Crystal  Space group  Case  measured  Method  Remark  Result
rhombohedral Bi2O3 (bismuth(III) oxide)  R-3c  (0001) surface, 6.9 Å film  bulk Bi2O3 (α, monoclinic, P21/c): band gap 2.8 eV  DFT-r2SCAN  -  theoretical band gap 2.45 eV
orthorhombic PdNiGeSi  Pmm2  (110) surface, 9.3 Å film  -  DFT-PBE  -  density of states within about 0.2 eV of the Fermi level 0.274 states/eV per atom
hexagonal MnBi (manganese bismuth)  P6_3/mmc  (10-10) surface, 11.0 Å film  -  DFT-PBEsol  -  density of states within about 0.2 eV of the Fermi level 0.523 states/eV per atom; spin polarisation near the Fermi level 0.01 %; largest spin moment on one atom 3.515 μB
HfTaSi  Pnma  -  -  PET-MAD-S 1.6 (machine-learned potential)  -  shear modulus (Hill average) 100.8 GPa; Young's modulus (Hill average) 247.1 GPa; Poisson's ratio (Hill average) 0.226; longitudinal speed of sound in a polycrystal 4.808 km/s; transverse speed of sound in a polycrystal 2.861 km/s; elastic Debye temperature 363.8 K
orthorhombic Cd2ZnSeTe2  Imm2  (010) surface, 6.5 Å film  -  DFT-PBEsol  -  ionization energy 5.10 eV
tetragonal K2HgO2  I4/mmm  (100) surface, 7.8 Å film  -  revPBE+D3(BJ)  -  electron affinity 1.38 eV
Rb2BiSbAl2O7  P3m1  -  -  DFT-PBE  -  energy of mixing from Rb2Sb2Al2O7 and Rb2Bi2Al2O7 in the P-3m1 structure -0.928 meV/atom
trigonal TaMoS3Se  P3m1  -  -  r2SCAN+rVV10  -  density of states within about 0.4 eV of the Fermi level 0.336 states/eV per atom
hexagonal diamond Si  P63/mmc  (11-20) surface, 15.3 Å film, hydrogen-capped  -  DFT-PBEsol  -  electron affinity 3.69 eV
rock-salt potassium fluoride  -  (110) surface, 9.4 Å film  -  DFT-PBEsol  -  surface energy 0.43 J/m2
orthorhombic Mo5B2Si  Fmmm  point defect C(B), 1 in 8  -  DFT-PBEsol  -  substitution energy 1.50 eV
As2Se3 (arsenic selenide)  -  freestanding sheet  -  HSEsol  -  ionization energy 5.49 eV
rhombohedral ordered Sc0.5Al0.5N  R3m  (11-20) surface, 8.2 Å film  -  DFT-HSE06  -  theoretical band gap 2.83 eV
monoclinic ordered SnTe0.5Se1.5  C2/m  -  -  PBE+D3(BJ)  -  theoretical band gap 0.00 eV
tetragonal SiSe2 (silicon diselenide)  I-42d  (110) surface, 8.5 Å film  -  DFT (LDA)  -  theoretical smallest direct gap 1.822 eV
covellite copper monosulfide  -  point defect Br(S) (4-fold site), 16.7% Br  -  WC  doubtful  density of states within about 0.4 eV of the Fermi level 0.568 states/eV per atom
monoclinic TiMo6  C2/m  -  -  DFT-PBEsol  -  shortest distance between two atoms 2.676 Å
tetragonal RbTlO  P4/nmm  (100) surface, 12.7 Å film  -  PBE+D3  doubtful: it includes the strain energy of another functional's geometry  surface energy 0.28 J/m2
orthorhombic TiVSi2  Immm  -  -  RPBE  -  theoretical band gap 0.00 eV
CsCl-type CsAu  Pm-3m  (110) surface, 15.5 Å film  CsAu (Pm-3m): electron affinity 1.4 eV  DFT-PBEsol  -  electron affinity 2.61 eV
B2 BeCo  -  point defect As(Be), 1 in 16  -  DFT-r2SCAN  doubtful  net spin moment of the cell 2.523 μB
Ti3PdSi4  Pm  -  -  DFT-PBEsol  -  bulk modulus 149 GPa
trigonal SiC (silicon carbide)  P3m1  -  SiC (phase not stated): band gap 3.0 eV (300 K, hexagonal polytype, c = 15.117 A)  DFT-HSE06  -  theoretical widest gap near the Fermi level 2.670 eV; theoretical gap between filled and empty levels 2.670 eV
tetragonal Ca2Ni6P5  I4/mmm  point defect As(P) (site 1 of 3), 20% As  -  DFT-PBEsol  -  density of states within about 0.4 eV of the Fermi level 0.569 states/eV per atom